Simulation summary

bare TiN(100), (benzene)(1,3-cyclohexadiene)ruthenium adsorbed on a full inhibitor layer of butanethiol (bound by BuSH → C4H9S* + ½ H2; 5.6 per nm²), 1.78 nm² cell | r²SCAN+rVV10 (remark: its electronic state is in doubt; the reference layer relaxed to a lower form) | nearest molecule-to-inhibitor H-H distance: 2.24 angstrom | Δz of the precursor's Ru from the undisturbed layer's top heavy atom, positive above it: 3.7 angstrom | Bader net charge of the adsorbate: 0.01 e
Al self-adatom on Al(111) with 25 at.% Zn in the outermost layer | RPBE (remark: the same calculation in r2SCAN+rVV10 missed its lab check on metal adatoms; the added element's arrangement is assumed) | adsorption energy relative to the free atom (negative = bound): -2.462 eV